Computed values

r2SCAN run on SnNiCaN₂ [P2₁/m] finished: E_f = -0.44 eV/atom